Calculated properties

## Ta2W3Mo4 (P-3m1), (11-20) surface, 8.9 Å film
r2SCAN meta-GGA results
work function Φ: 4.62 eV